Computed values

Compound  Symmetry  Method  Result
La$_{5}$Rh$_{2}$Pd$_{2}$  Cmce, #64  r2SCAN meta-GGA  closest La–Rh contact distance 2.97 Å; first-neighbor distance r(Rh–Rh) 2.97 Å; closest La–Pd contact distance 3.06 Å
Co2MnSn  P4/mmm  r2SCAN meta-GGA  closest Co–Mn contact distance 2.59 Å; closest Co–Sn contact distance 2.59 Å
LiTl$_{3}$Zr$_{2}$S$_{6}$  C2/m, #12  r2SCAN meta-GGA  closest Zr–S contact distance 2.57 Å; closest Li–S contact distance 2.68 Å; closest Tl–S contact distance 3.12 Å
MnF$_{5}$  Pnma, #62  r²SCAN+U+rVV10  closest Mn–F contact distance 1.69 Å
SrZrSb$_{2}$  R3m, #160  r²SCAN+rVV10  closest Zr–Sb contact distance 2.93 Å; closest Sr–Sb contact distance 3.28 Å
Zn$_{2}$AsAt  I-42d, #122  r²SCAN+rVV10  closest Zn–As contact distance 2.37 Å; closest Zn–At contact distance 2.95 Å
RbAgH$_{2}$Br$_{4}$  I222, #23  r²SCAN+rVV10  closest H–Br contact distance 1.71 Å; closest Ag–Br contact distance 2.72 Å; closest Rb–Br contact distance 3.44 Å
Rh6PdPt5  Immm  r2SCAN meta-GGA  closest Rh–Pd contact distance 2.73 Å; closest Rh–Pt contact distance 2.73 Å; first-neighbor distance r(Rh–Rh) 2.73 Å